DFT results

Crystal	Symmetry	Method	Energy of mixing from Sr2NiPt3Si4 and Sr2NiPt3Ge4 in the P-4m2 structure [meV/atom]
Pt6Ni2Sr4Si7Ge	I-42m, No. 121	HSE06	2.808